DFT results

HSE06 gives Cd2Hg4S3Se3 in P1 a ΔEf of -0.4 eV atom⁻¹.